Task: estimate the PBE+D3 result for In3Se2S [Cm].
Answer: electron effective mass 0.11 m_e